CrCo3Ni (space group Cm) by r²SCAN (remark: doubtful) -> average volume per atom 11 Å3/atom
Cs₂MoF₅ (space group P4/mmm, No. 123), +1.5% (001) biaxial strain by GGA-PBEsol (remark: not the ground state) -> magnetization M 0.4 μ_B/atom
Pb₃Sn₂S₃Se₂ (space group R3m, No. 160), at 0.5 gigapascals by SevenNet-0 (machine-learned potential) -> average volume per atom 27 Å3/atom
TiVGe (space group Ima2, No. 46) by optB86b-vdW -> E_form -0.4 eV atom⁻¹
In₂B₅N₆P (space group R3m, No. 160) by r²SCAN+SOC -> density of states within about 0.4 eV of the Fermi energy 0.123 states/eV per atom
CaCuRuGe2 (space group I-4m2) by GGA-PBEsol -> elastic constant C33 151.3 GPa, elastic constant C44 56.70 GPa, Poisson's ratio from the Hill-averaged bulk and shear moduli 0.308, isotropic aggregate V_P 4.870 km s⁻¹, speed of sound (shear waves, polycrystal) 2.564 km s⁻¹, θ_D^el 330.6 K
Y3GeTe2 (space group C2/m) by r²SCAN -> density of states within about 0.4 eV of the Fermi energy 0.331 states/eV per atom
CdZn₃Sn₂O₈ (space group R-3m, No. 166) by GGA-PBEsol -> shear modulus (VRH average) 43.18 GPa, VRH-averaged elastic modulus E 118.8 GPa, elastic constant C11 228.7 GPa, elastic constant C12 128.4 GPa, elastic constant C13 118.9 GPa
Y₃Zn₂CdIn₆ (space group C2/m, No. 12) by r²SCAN -> density of states within about 0.4 eV of the Fermi energy 0.333 states/eV per atom
Fe₃Al (space group Fm-3m, No. 225), +1.2% (111) biaxial strain by r²SCAN -> min. optical phonon freq. at Γ (imag. as negative) 181.8 1/cm
BeHgS₂ (space group P-4m2, No. 115) by rMGGAC -> CBM effective mass 0.24 m_0
Ag₂ZnGeTe₄ (space group I-4, No. 82) by PET-OMAD-S (machine-learned potential) -> compression modulus 47 GPa
YTiAl₄ (space group F-43m, No. 216) by GGA-PBEsol -> density of states within about 0.2 eV of the Fermi energy 0.484 states/eV per atom, shear modulus (VRH average) 72.18 GPa, VRH-averaged elastic modulus E 173.9 GPa, elastic constant C11 204.5 GPa, elastic constant C12 44.89 GPa, elastic constant C44 67.49 GPa
CaLaAgSeTe₂ (space group Cmcm, No. 63) by LDA -> calculated smallest valence-to-conduction band gap at the same k-point 1.077 eV
zinc-blende AlSb, under uniaxial strain of -3% in the [111] direction by HSE -> calculated energy gap 1.4 eV [experiment: unstrained AlSb (zincblende, F-43m): band gap = 1.62 eV]
Hg₄ZnSTe₄ (space group Cm, No. 8) by MACE-MPA-0 (machine-learned potential) -> E_form -0.2 eV atom⁻¹